{"formula": "HfCp(NMe2)3 adsorbed on bare W(110)", "case": "not dissociated, surface concentration 0.88E14 cm-2", "xc": "vdW-DF2", "shortest bond from adsorbate N to surface W [Å]": 2.39}